HfZrW4 (space group F-43m)
functional: MS-B86bl
formation energy: -0.2 eV per atom

hexagonal Hf$_5$Sn$_3$ (space group P6$_3$/mcm, #193), neutral Sn$_{\mathrm{i}}$, 32-atom simulation cell
functional: HSE06
D(E) averaged from about 0.4 eV below to about 0.4 eV above E$_F$: 0.369 states/eV per atom

orthorhombic AlAsO$_4$ (space group Cmmm, #65), (100) face, film 15.0 angstroms in thickness
functional: r2SCAN
electron work function: 7.9 eV

triclinic Ga$_2$SSe$_3$Zn (space group P1, #1), Hg$_{\mathrm{Zn}}$, substitution level 1/5
functional: r2SCAN
a: 5.537 Å
lattice parameter b: 5.561 Å
lattice parameter c: 6.656 Å
average nearest-neighbor distance at the 4-coordinate dopant site: 2.627 Å
relative change in mean atomic volume: 1.586 %